Q: What does LDA (VWN) give for Nb2V3Mo (R-3m) (remark: doubtful: the average over energy may be far from the value at the Fermi level itself, and can even change the other way)?
A: The average DOS within approximately ±0.2 eV of the Fermi level is 0.880 states/eV per atom.

Q: What does r2SCAN+D3(BJ) give for monoclinic PtNb<sub>2</sub>Se<sub>6</sub> (C2/m, monoclinic)?
A: The average DOS within approximately ±0.2 eV of the Fermi level is 0.509 states/eV per atom.